DFT results

formula, symmetry, system, theory, remark, result, measured
B8 BaO, -, -2.4% uniaxial strain along [1-100], DFT-HSE06, -, calculated energy gap 3.82 eV, unstrained BaO (Fm-3m): band gap 4.2 eV (single crystal)
GeBi2SeTe3, "R3m, rhombohedral", +2.4% biaxial strain in the (11-20) plane, GFN1-xTB (tight binding), without LO-TO splitting, top zone-centre optical mode 230 1/cm, -
Ag2SbAlTe4, "I-4, tetragonal", -, DFT (LDA), -, average volume per atom 32.0 A^3/atom, -
In2AlAs2Bi, Imm2, -, DFT-PBEsol, -, bulk modulus K 51 GPa, -
CsK2YNb2O8, "P-3m1, trigonal", -, DFT-PBEsol, -, VRH shear modulus G 26.47 GPa; E_Hill 66.11 GPa; elastic tensor component C11 93.92 GPa; elastic tensor component C12 31.04 GPa; elastic tensor component C13 18.28 GPa; elastic tensor component C33 76.21 GPa, -
VRhSb, F-43m, at 7.5 GPa, SCAN, -, average volume per atom 17.3 A^3/atom, -
Ti3W2V, P4/mmm, -, DFT-HSE06, not the ground state; doubtful: it relaxed to a cell whose proportions differ from the given one's by over 8%, calculated energy gap 0.00 eV, -
LaNiAl, P4/nmm, -, HISS, -, D(E) averaged from about 0.2 eV below to about 0.2 eV above EF 0.433 states/eV per atom, -
TaVPt6, "Cmmm, orthorhombic", -, PET-OMat-S (machine-learned potential), without LO-TO splitting, top zone-centre optical mode 183 1/cm, -
RbKCaSnO4, "P2/m, monoclinic", "+3% biaxial strain in the (001) plane, other dimensions held", DFT-r2SCAN, -, elastic strain energy 18.55 meV/atom; mean in-plane normal stress in the tension-positive convention 6.043 GPa, -
Rb2PdO2, Immm, -, DFT-PBEsol, -, ε∞ (isotropic average) 4.639; directionally averaged long-wavelength refractive index 2.154, -
Cs4H4S2TeSe, "Cm, monoclinic", -, DFT-HSE06, -, average nearest-neighbor distance for selenium atoms 1.469 Å; average nearest-neighbor distance for tellurium atoms 1.662 Å, -
Ca2CN2F2, "P-3m1, trigonal", -, DFT-PBEsol, doubtful, hole effective mass (harmonic mean over directions) 4.192 m_0, -
TiZnBi, I4/mmm, +3.6% shear strain between [110] and [001], DFT-HSE06, -, lowest optical-branch frequency at the BZ center (negative for an imaginary mode) 67.39 1/cm, -
Na2H2ClF3, Pm, +3% biaxial strain in the (001) plane, DFT-r2SCAN, without LO-TO splitting, top zone-centre optical mode 2222 1/cm, -
CaBi, P63/mmc, -1.6% biaxial strain in the (0001) plane, DFT-HSE06, -, average volume per atom 33.9 A^3/atom, -
Sc2Co3Ir, "R-3m, rhombohedral", -, DFT-r2SCAN, -, calculated energy gap 0.00 eV, -
RbK3Zn2As2H2, Pm, -3.6% uniaxial strain along [001], M06-SX, -, calculated smallest direct gap 2.570 eV, -
TiTaNb, "P3m1, trigonal", -, PET-OMat-S (machine-learned potential), -, VRH shear modulus G 34.55 GPa; E_Hill 96.14 GPa; elastic tensor component C11 190.4 GPa; elastic tensor component C12 130.9 GPa; elastic tensor component C13 120.5 GPa; elastic tensor component C33 203.6 GPa, -
Mg2Cd4SeS3Te2, P1, -, DFT-PBEsol, doubtful, static εr 9.6, -
HgHBr, "P1, triclinic", -, DD-r2SCANH, -, calculated energy gap 3.71 eV, -
In3GaAsBi3, "R3m, rhombohedral", on the lattice of In3GaAsSb3, DFT-HSE06, -, calculated energy gap 0.00 eV, -
V3PtS3Se5, P3m1, -, vdW-DF2, -, net spin moment 0.26 μB per atom, -
C40 VSi2, P6222, +2.4% uniaxial strain along [11-20], DFT-r2SCAN, -, lattice parameter c 6.301 Å; mass density 4.661 g/cc; average distance from each atom to its closest neighbor 2.471 Å; distance from silicon to the closest atom in its first coordination shell 2.458 Å; longest center-to-vertex distance in the Si coordination polyhedron 2.702 Å; mean ε_trans -0.283 %, "unstrained VSi2 (C40, P6222): a = 4.56, c = 6.36 Å; unstrained VSi2 (P6222): density 4.6 g/cm³ (300 K)"
full-Heusler ZrRu2Sn, -, +1% biaxial strain in the (001) plane, DFT-HSE06, -, lowest optical-branch frequency at the BZ center (negative for an imaginary mode) 183.1 1/cm, -
CaPbHf2O6, "Imm2, orthorhombic", -, DFT (LDA), -, average volume per atom 12.8 A^3/atom, -
Au2Sn, I4/mmm, -, DFT-r2SCAN, without LO-TO splitting, top zone-centre optical mode 139 1/cm, -
CaMn2Sn2, "I4/mmm, tetragonal", on the lattice of BaMn2Sn2, DFT-HSE06, -, calculated energy gap 0.00 eV, -
Nb2Pd, Fmmm, +0.5% biaxial strain in the (100) plane, DFT-r2SCAN, -, longest center-to-vertex distance in the Nb coordination polyhedron 3.142 Å; lattice strain perpendicular to the (100) planes -0.725 %, -
YCu2GeAs, I4mm, on the lattice of YRu2GeAs, SG4, doubtful, D(E) averaged from about 0.2 eV below to about 0.2 eV above EF 0.436 states/eV per atom, -
TlCdRhF6, P312, -, DFT-r2SCAN, -, conduction-band effective mass 1.67 m_0, -
FeS, "P4/nmm, tetragonal", +1% uniaxial strain along [100], r2SCAN-L, -, D(E) averaged from about 0.2 eV below to about 0.2 eV above EF 0.486 states/eV per atom; ⟨vF⟩ 3.260 10⁵ m/s, -